r2SCAN with spin–orbit coupling gives orthorhombic antiperovskite Ba3GeO (remark: The undoped crystal's own electrons and holes change the coefficient by 10 μV/K or more up to 10¹⁹ per cm³ at 600 K and up to 10²⁰ at 900 K, and the second set's often at heavier doping and lower temperature too. Those values hang on the gap, and on giving electrons and holes the same relaxation time. r2SCAN usually makes a gap too narrow. HSE06 gives these bands a gap of 0.57 eV) an intrinsic a-axis conductivity per unit relaxation time (σa/τ) at T = 300 K of 0.00033 ×10¹⁸ per Ω m s, an intrinsic a-axis conductivity per unit relaxation time (σa/τ) at T = 600 K of 0.078 ×10¹⁸ per Ω m s, an intrinsic a-axis conductivity per unit relaxation time (σa/τ) at T = 900 K of 0.66 ×10¹⁸ per Ω m s, a relaxation-time-normalized electrical conductivity of the undoped crystal parallel to the b axis at 300 K of 0.00056 ×10¹⁸ per Ω m s, a relaxation-time-normalized electrical conductivity of the undoped crystal parallel to the b axis at 600 K of 0.11 ×10¹⁸ per Ω m s and a relaxation-time-normalized electrical conductivity of the undoped crystal parallel to the b axis at 900 K of 0.78 ×10¹⁸ per Ω m s. r2SCAN and r2SCAN+rVV10 predicts that P2Te4O13 (P21/c) has an ωLO,max of 1192 cm-1. r²SCAN predicts that AgCu3O4 (P42/m) has an average on-site IFC (Ag) of 96 N/m, an average on-site IFC (Cu) of 272 N/m and an average on-site IFC (O) of 187 N/m. r2SCAN+U predicts that NiCoF4 (Cmmm) (at 600 K) has an upper cut-off frequency enclosing 50% of the integrated spectral thermal conductivity κ(ω) of 99 cm-1 and an upper cut-off frequency enclosing 90% of the integrated spectral thermal conductivity κ(ω) of 227 cm-1. r²SCAN gives AgBi2SbO6 (R3) (remark: signs depend on the cell's orientation) an electrooptic constant r13 of 7.85 pm/V, an electrooptic constant r51 of 6.04 pm/V, an electrooptic constant r33 of 5.87 pm/V, an electrooptic constant r22 of 4.58 pm/V, an electrooptic constant r11 of -2.63 pm/V and an electrooptic constant r41 of -2.44 pm/V. r²SCAN predicts that AlZr3N2 (P63/mmc) has a dω_max/dP of 4.5 cm-1/GPa, a mode Grüneisen parameter γ(ω_max) of 1.57, a lowest mode Grüneisen constant from 50 cm-1 upwards of 1.19 and a B of 176 GPa. r2SCAN and r2SCAN+rVV10 predicts that BiGaTe (Cm) has a static dielectric constant of 11.4. r2SCAN+U and HSE06 predicts that Ni4TiGeO8 (F-43m) (remark: signs depend on the cell's orientation) has a piezoelectric coefficient d14 of 0.3 pC/N.